{"compound": "(10-10)-oriented β-Si3N4 covered by NH2 and NH species at respective areal densities of 4.5 and 4.5 per nm²", "system": "etch step (*N)3Si(OH) + H2O(g) + H2O(g) → (*N)2Si(OH)2 + *NH + H2O(g) (H2O breaking the Si-N back bond, with a second H2O as the proton's relay), periodic slab with a lateral area of 1.32 nm²", "method": "HSE06-D3(BJ)//r2SCAN+rVV10", "remark": "not checked against measurements; a better way to the gas may need less", "desorption energy of the gas-phase product [eV]": 0.31}